Computed values

[r2SCAN-D4//PBE0-D3(BJ)] gas-phase reaction AlMe2(NHiPr) → AlMe2(NH2) + propene (remark: not checked against measurements): ΔH_298K for the reaction = 64.6 kJ/mol
[DFT (r2SCAN)] Pd2Si in P-62m, F interstitial migration, top of the minimum-energy path for diffusion along [001], 1 Si in the first coordination shell of F: shortest fluorine-silicon distance = 1.66 Å, d(F–nearest ideal Si site) = 1.24 Å, jump length λ of the fluorine atom = 2.19 Å